Computed values

At the LDA level, Ca2BiTaO6 (I4/m) (at 4 GPa) shows a mean electron effective mass of 0.70 m_e.